First-principles data

Ga2PAs (P-4m2), +1% biaxial strain in the (100) plane
functional: r2SCAN
lowest zone-center optical phonon frequency (negative if imaginary): 75.62 cm-1
direction-averaged optical dielectric constant: 10.51
n$_{avg}$ (long-wavelength limit, mean over directions): 3.242

tetragonal copper aluminum oxide (#122)
functional: rigid-ion Morse (force field)
Hill shear modulus: 48.24 GPa
polycrystalline Young's modulus (Hill): 133.9 GPa
elastic modulus C$_{11}$: 218.2 GPa
elastic modulus C$_{12}$: 189.7 GPa
elastic modulus C$_{13}$: 187.0 GPa
elastic modulus C$_{33}$: 241.3 GPa

orthorhombic lead tin fluoride (#20), biaxial ε$_∥$ = -1%, (010) plane
functional: HSE06@PBE
calculated direct gap E$_g$,dir: 4.090 eV
experiment: unstrained PbSnF4 (fluorite, Fm-3m): band gap 3.5 eV (quenched to room temperature)

rhombohedral ScIn$_2$AlO$_6$ (#146)
functional: MACE-MPA-0+D3(BJ) (machine-learned potential)
average volume per atom: 11.5 A^3/atom

tetragonal ZrSnO$_4$ (#119)
functional: HSE06
calculated direct gap E$_g$,dir: 5.234 eV

orthorhombic PdSeS (#29), biaxial ε$_∥$ = +2%, (001) plane
functional: LAK
remark: doubtful
near-Fermi-level density of states (DOS, window half-width ≈ 0.4 eV): 0.247 states/eV per atom

orthorhombic HfSnS$_4$ (#65), biaxial ε$_∥$ = -1.6%, (001) plane
functional: MACE-MPA-0 (machine-learned potential)
E(ε) − E(0): 3.641 meV atom⁻¹
half-trace of the in-plane stress tensor (compression negative): -1.594 GPa

tetragonal Zn$_4$HfSiO$_8$ (#82)
functional: SevenNet-0 (machine-learned potential)
bulk modulus: 113 GPa